HSE06 (relaxed in HSE06) run on F occupying the oxygen site in a-InGaZnO4, O site originally coordinated by Ga (1.84 Å), Zn (1.96 Å) and In (2.19 Å) (remark: a learned potential made the glass; not checked against measurements; one site in one model) finished: Fermi level, counted upwards from the conduction band minimum, at which the ion takes two electrons and parts into a neutral O vacancy and a distant ion (charge +1) = 0.77 eV